[r2SCAN] rhombohedral GaMgGe (R-3m, rhombohedral): E_f = 0.0 eV/atom